non-crystalline SiO2 with 4.1 surface OH groups per square nanometer, reaction O-H* + HfCl4 → O-HfCl3* + HCl at a full inhibitor layer of 1,3-diisopropylimidazol-2-ylidene (bound by IiPr + H* → C9H17N2*; 0.7 per nm²), at a gas pressure of 10 Pa, in a 1.45 nm² simulation cell / transition-state theory on rev-vdW-DF2//r²SCAN+rVV10 (remark: not checked against measurements; one patch of a glass that a learned potential made; the slab has a lower form; with estimated vibrations) / Arrhenius activation energy of the reaction from the adsorbed state (250 °C) 1.07 eV / log10 of the rate constant of the reaction from the adsorbed state in s⁻¹ (250 °C) 2.8 / log10 of the reverse rate constant in s⁻¹ (250 °C) 4.5 / Arrhenius activation energy of desorption of the gaseous product (250 °C) 0.27 eV / log10 of the rate constant of desorption of the gaseous product in s⁻¹ (250 °C) 13.0 / log10 of the reaction probability per collision (250 °C) 0.0
amorphous Si3N4 with 4.3 NH2 and 4.3 NH per nm², reaction N-H* + BuCCH → N-(BuCCH·H)* (BuCCH = 1-hexyne), 1.16 nm² cell, gas at 10 Pa / transition-state theory on r²SCAN+rVV10 (remark: this method missed its lab check on sticking probabilities; its edge-sharing tetrahedra may be unusually reactive; one patch of a glass that a learned potential made; the slab has a lower form; with estimated vibrations) / Arrhenius activation energy of the reaction from the adsorbed state (250 °C) 1.76 eV / log10 of the prefactor of the reaction from the adsorbed state in s⁻¹ (250 °C) 11.5 / log10 of the rate constant of the reaction from the adsorbed state in s⁻¹ (250 °C) -5.4 / log10 of the reverse rate constant in s⁻¹ (250 °C) -15.1 / log10 of the reaction probability per collision (250 °C) -15.9